First-principles data

1. In7Sn2 in P-31m: r2SCAN lattice parameter along the a axis 5.859 angstrom, cell parameter along the c axis 8.029 angstrom, volumetric mass density 7.243 g/cc, mean distance to the closest neighbouring atom 3.309 angstrom, smallest first-neighbour distance of tin 3.309 angstrom, distance from Sn to its farthest first-shell neighbor 3.383 angstrom